First-principles data

compound & system & method & remark & result \\
\hline
glassy La2Si2O7 & reaction Si-O + HCl → Si-Cl + H-O of one molecule with one Si-O bond, at one 1.66 Å bond picked as typical, with the attacked Si bonded to 4 O, and the leaving O to 2 Si at an angle of 118° to the bond, in the product & r2SCAN+rVV10 & a learned potential made the glass; other bonds change too; the molecule splits at another bond first & distance from the attacked Si to the leaving O 3.24 Å; distance from the attacked Si to the molecule's Cl 2.13 Å; distance from the molecule's Cl to the transferred H 2.84 Å; distance from the leaving O to the transferred H 1.00 Å \\
amorphous SiO2 with one OH group to six Si (modelled as Si36O75H6) & reaction Si-OH + HBr → Si-Br + H2O of one molecule with one Si-OH bond, at one 1.62 Å bond picked for a low transition state, with the attacked Si bonded to 4 O, and the leaving O to 1 H and 1 Si at an angle of 124° to the bond, with the molecule beside it, before it reacts & r2SCAN+rVV10 & the glass is a bond-switching model & distance from the attacked Si to the leaving O 1.62 Å; distance from the attacked Si to the molecule's Br 4.28 Å; distance from the molecule's Br to the transferred H 1.43 Å; distance from the leaving O to the transferred H 2.93 Å \\
BPSG (Si28B6P4O75 model, Si:B:P = 14:3:2) & reaction Si-O + HBr → Si-Br + H-O of one molecule with one Si-O bond, at one 1.62 Å bond picked as typical, with the attacked Si bonded to 4 O, and the leaving O to 2 Si at an angle of 142° to the bond, at the transition state & r2SCAN+rVV10 & the glass is a bond-switching model; the attacked bond doesn't fully break & distance from the attacked Si to the leaving O 1.77 Å; distance from the attacked Si to the molecule's Br 3.10 Å; distance from the molecule's Br to the transferred H 3.16 Å; distance from the leaving O to the transferred H 1.07 Å \\